DFT results

Pt5Au (space group Cmmm) | GGA-PBEsol (remark: doubtful: two programs disagree under PBEsol) | extinction coefficient at 589 nm: 4.471
Cu-Al compound Cu$_4$Al (space group P2$_1$3, No. 198), +3% biaxial strain in the (001) plane | GGA-PBEsol (remark: doubtful) | extinction coefficient at 589 nm: 4.157
P$_4$Se$_2$S$_3$ (space group C2/c, No. 15), on the lattice of As4Se2S3 | HSE06+D3(BJ) (remark: doubtful) | extinction coefficient at 589 nm: 0.335
Y-Zn compound Y$_2$Zn$_{17}$ (space group R$\bar{3}$m, No. 166), +2.4% biaxial strain in the (0001) plane | revTPSS (remark: doubtful) | extinction coefficient at 589 nm: 5.057
W$_3$CrO$_{12}$ (tungsten chromium oxide) (space group I4mm, No. 107) | r²SCAN (remark: doubtful) | extinction coefficient at 589 nm: 0.898
In$_4$Al$_2$Sb$_3$As$_3$ (space group P$\bar{4}$m2, No. 115), -2.4% biaxial strain in the (001) plane | M08-HX (remark: doubtful) | extinction coefficient at 589 nm: 0.000
In$_5$GaP$_3$Sb$_3$ (space group Pmm2, No. 25) | GGA-PBEsol (remark: doubtful) | extinction coefficient at 589 nm: 1.271
Ti$_2$SnMoS$_8$ (titanium tin molybdenum sulfide) (space group Pmm2, No. 25) | rev-vdW-DF2 (remark: doubtful) | extinction coefficient at 589 nm: 1.732
YLuN2 (space group P-3m1), at 16 GPa | r²SCAN (remark: doubtful) | extinction coefficient at 589 nm: 0.847
Ag$_2$HgGeS$_2$Te$_2$ (space group Aem2, No. 39) | r²SCAN (remark: doubtful: two programs disagree under PBEsol) | extinction coefficient at 589 nm: 1.082
inverse perovskite Sc$_3$InN | r²SCAN (remark: doubtful: two programs disagree under PBEsol) | extinction coefficient at 589 nm: 2.336
Mo-Ga compound Mo$_3$Ga$_2$ (space group P4/mbm, No. 127) | r²SCAN (remark: doubtful: two programs disagree under PBEsol) | extinction coefficient at 589 nm: 2.406 | extinction coefficient at 193 nm: 1.797
In$_3$GaAs$_3$Bi (space group P4/mmm, No. 123) | GGA-PBEsol (remark: doubtful: two programs disagree under PBEsol) | extinction coefficient at 589 nm: 5.593
ordered AgCNTe$_{0.75}$S$_{0.25}$ (space group Pm, No. 6), +4.5% biaxial strain in the (001) plane, other dimensions held | GGA-PBEsol (remark: doubtful) | extinction coefficient at 589 nm: 0.177
orthorhombic GeS (space group Pnma), +5.4% shear strain between [010] and [001] | r²SCAN (remark: doubtful) | extinction coefficient at 589 nm: 0.396
NbAs (space group Pnma), on the lattice of MoAs | GGA-PBEsol (remark: doubtful: two programs disagree under PBEsol) | extinction coefficient at 589 nm: 2.435
Lu$_3$ScSb$_4$ (lutetium scandium antimonide) (space group Pm$\bar{3}$m, No. 221) | GGA-PBEsol (remark: doubtful) | extinction coefficient at 589 nm: 2.193
CaReF$_6$ (calcium rhenium fluoride) (space group R$\bar{3}$, No. 148), -2.4% uniaxial strain along [0001] | B1WC | extinction coefficient at 589 nm: 0.000
Mg$_8$S$_3$O$_2$SeTe$_2$ (space group Pmm2, No. 25) | GGA-PBEsol (remark: doubtful) | extinction coefficient at 589 nm: 0.082
Lu$_2$S$_3$ (lutetium sulfide) (space group Pnma, No. 62) | rev-vdW-DF2 (remark: doubtful) | extinction coefficient at 589 nm: 0.437
Li4CdN2 (space group C2/m), -1.2% biaxial strain in the (0001) plane | r2SCAN+D4 (remark: doubtful) | extinction coefficient at 589 nm: 0.251
Hf$_2$B$_3$ (hafnium boride) (space group Cmcm, No. 63) | GGA-PBEsol (remark: doubtful: two programs disagree under PBEsol) | extinction coefficient at 589 nm: 2.479 | extinction coefficient at 193 nm: 1.955
Pb$_3$CdSe$_4$ (lead cadmium selenide) (space group Amm2, No. 38) | r²SCAN (remark: doubtful) | extinction coefficient at 589 nm: 1.483
Mn-Co compound Mn$_5$Co (space group P$\bar{6}$2m, No. 189), +4.5% shear strain between [0001] and [11-20] | r²SCAN (remark: doubtful: two programs disagree under PBEsol) | extinction coefficient at 589 nm: 5.922 | refractive index at 193 nm: 0.694 | extinction coefficient at 193 nm: 2.132
ordered Tl$_2$Cd$_{0.5}$Hg$_{0.5}$SiTe$_4$ (space group P$\bar{4}$2m, No. 111) | SOGGA11-X (remark: doubtful) | extinction coefficient at 589 nm: 0.000
AgSnTlS$_3$ (silver tin thallium sulfide) (space group Cmcm, No. 63), +1.6% biaxial strain in the (001) plane | HSE (remark: doubtful) | extinction coefficient at 589 nm: 0.511
CuAl2-type Cr$_2$B, +2% uniaxial strain along [001] | GGA-PBEsol (remark: doubtful: two programs disagree under PBEsol) | extinction coefficient at 589 nm: 3.812
CsNbN$_2$ (cesium niobium nitride) (space group Fd$\bar{3}$m, No. 227) | r²SCAN (remark: doubtful: two programs disagree under PBEsol) | extinction coefficient at 589 nm: 0.188
KBaHgSb (potassium barium mercury antimonide) (space group P$\bar{4}$3m, No. 215) | N12-SX (remark: doubtful) | extinction coefficient at 589 nm: 2.577
Sn2TiSe3Te3 (space group P3m1) | rev-vdW-DF2 (remark: doubtful) | extinction coefficient at 589 nm: 1.958
InSn$_2$TaO$_6$ (indium tin tantalum oxide) (space group Fm$\bar{3}$m, No. 225) | GGA-PBEsol (remark: doubtful) | extinction coefficient at 589 nm: 0.207
MgZn3Se2Te2 (space group Cmm2) | HSE (remark: doubtful) | extinction coefficient at 589 nm: 0.014